{"formula": "pseudowollastonite-type SrGeO3", "sg": "No. 15", "xc": "the study of doping limits (r2SCAN, against HSE06's band edges)", "p-type doping limit above the VBM [eV]": 1.25, "n-type doping limit below the conduction band minimum [eV]": 0.57}
{"formula": "Zn2SiTe4", "sg": "No. 121", "xc": "the study of doping limits (r2SCAN+rVV10, against HSE06's band edges)", "p-type doping limit above the VBM [eV]": 0.22, "n-type doping limit below the conduction band minimum [eV]": 0.659}
{"formula": "CaK4F6", "sg": "No. 167", "xc": "the study of doping limits (r2SCAN, against HSE06's band edges)", "p-type doping limit above the VBM [eV]": 0.91, "n-type doping limit below the conduction band minimum [eV]": 0.82}
{"formula": "ZnTeO4", "sg": "No. 13", "xc": "the study of doping limits (r2SCAN, against HSE06's band edges)", "p-type doping limit above the VBM [eV]": 1.52, "n-type doping limit below the conduction band minimum [eV]": -0.77}
{"formula": "ThONH", "sg": "No. 11", "xc": "the study of doping limits (r2SCAN, against HSE06's band edges)", "p-type doping limit above the VBM [eV]": 1.88}
{"formula": "BeCu2GeS4", "sg": "No. 82", "xc": "the study of doping limits (r2SCAN+rVV10, against HSE06's band edges)", "p-type doping limit above the VBM [eV]": 0.07, "n-type doping limit below the conduction band minimum [eV]": 1.04}
{"formula": "chalcopyrite ZnGeP2", "sg": "I-42d", "xc": "the study of doping limits (r2SCAN+rVV10, against HSE06's band edges)", "p-type doping limit above the VBM [eV]": -0.16, "n-type doping limit below the conduction band minimum [eV]": 0.24}
{"formula": "BaZn2O3", "sg": "Cmc21", "xc": "the study of doping limits (r2SCAN, against HSE06's band edges)", "p-type doping limit above the VBM [eV]": 0.44, "n-type doping limit below the conduction band minimum [eV]": 0.27}